Simulation summary

| Crystal | System | Functional | Remark | Result |
|---|---|---|---|---|
| SnO₂:Ta (P42/mnm, 2.08% of Sn sites, [Ta] = 5.7×10²⁰ cm⁻³) | without spin-orbit coupling, periodic arrangement of neutral dopant atoms, undoped bulk r2SCAN cell dimensions | TASK on r2SCAN geometries | not checked against measurements | VBM shift upon doping, with host-core alignment -0.021 eV; Bloch character retained by the valence band edge 98 %; Ta character at the top of the valence band 0.0 %; ΔEC on doping (host-core aligned) 0.026 eV; conduction-band-edge spectral weight after doping 99 %; percentage contribution of tantalum to the conduction band minimum (CBM) 0.6 % |
| Ge (Fd-3m) with P on 1.85% of the Ge sites (8.1×10²⁰ cm⁻³) | periodic array of neutral dopants, at the undoped r2SCAN lattice, no spin-orbit coupling, conduction band edge taken at L | TASK on r2SCAN geometries | not checked against measurements | VBM shift upon doping, with host-core alignment -0.076 eV; Bloch character retained by the valence band edge 98 %; P character at the top of the valence band 1.3 %; ΔEC on doping (host-core aligned) -0.157 eV; conduction-band-edge spectral weight after doping 88 %; percentage contribution of phosphorus to the conduction band minimum (CBM) 6.5 % |
| InP (F-43m) with Si on 3.7% of the In sites (7.3×10²⁰ cm⁻³) | periodic array of neutral dopants, at the undoped r2SCAN+rVV10 lattice, no spin-orbit coupling | TASK on r2SCAN geometries | not checked against measurements | VBM shift upon doping, with host-core alignment -0.060 eV; Bloch character retained by the valence band edge 96 %; Si character at the top of the valence band 0.3 %; ΔEC on doping (host-core aligned) -0.256 eV; conduction-band-edge spectral weight after doping 73 %; percentage contribution of silicon to the conduction band minimum (CBM) 7.5 % |
| Ti-doped ZnO (P63mc, 6.25% of Zn sites substituted, 2.6×10²¹ cm⁻³) | without spin-orbit coupling, periodic arrangement of neutral dopant atoms, undoped bulk r2SCAN cell dimensions | HSE06 on r2SCAN geometries | not checked against measurements | VBM shift upon doping, with host-core alignment -0.044 eV; Bloch character retained by the valence band edge 75 %; Ti character at the top of the valence band 0.2 %; VBM exchange splitting ΔEex (minority − majority) 0.012 eV; ΔEC on doping (host-core aligned) -0.214 eV; conduction-band-edge spectral weight after doping 97 % |
| W-site-doped 2H-WS₂ (P63/mmc) with an atomic ratio Ta/(W + Ta) of 4.17% (7.7×10²⁰ cm⁻³) | layered bulk, neutral dopants in a periodic supercell, undoped r2SCAN+rVV10 lattice parameters, without SOC | LAK on r2SCAN+rVV10 geometries | not checked against measurements | VBM shift upon doping, with host-core alignment 0.090 eV; Bloch character retained by the valence band edge 96 %; Ta character at the top of the valence band 3.1 %; ΔEC on doping (host-core aligned) 0.038 eV; conduction-band-edge spectral weight after doping 97 %; percentage contribution of tantalum to the conduction band minimum (CBM) 0.6 % |
| SiGe (F-43m) with Sb on 1.56% of the Ge sites (3.7×10²⁰ cm⁻³) | ordered alloy, periodic array of neutral dopants, at the undoped r2SCAN lattice, no spin-orbit coupling | r2SCAN | not checked against measurements | VBM shift upon doping, with host-core alignment -0.022 eV; Bloch character retained by the valence band edge 100 %; Sb character at the top of the valence band 1.1 %; ΔEC on doping (host-core aligned) -0.033 eV; conduction-band-edge spectral weight after doping 99 %; percentage contribution of antimony to the conduction band minimum (CBM) 2.6 % |
| 3C-SiC (F-43m) with Sn on 1.56% of the C sites (7.6×10²⁰ cm⁻³) | periodic array of neutral dopants, at the undoped r2SCAN lattice, no spin-orbit coupling | HSE06 on r2SCAN geometries | not checked against measurements | VBM shift upon doping, with host-core alignment -0.138 eV; Bloch character retained by the valence band edge 83 %; Sn character at the top of the valence band 1.4 %; ΔEC on doping (host-core aligned) -0.022 eV; conduction-band-edge spectral weight after doping 97 %; percentage contribution of tin to the conduction band minimum (CBM) 2.0 % |
| Ge (Fd-3m) with B on 0.781% of the Ge sites (3.4×10²⁰ cm⁻³) | periodic array of neutral dopants, at the undoped r2SCAN lattice, no spin-orbit coupling, conduction band edge taken at L | TASK on r2SCAN geometries | not checked against measurements | VBM shift upon doping, with host-core alignment 0.031 eV; Bloch character retained by the valence band edge 100 %; B character at the top of the valence band 0.7 %; ΔEC on doping (host-core aligned) 0.010 eV; conduction-band-edge spectral weight after doping 99 %; percentage contribution of boron to the conduction band minimum (CBM) 0.4 % |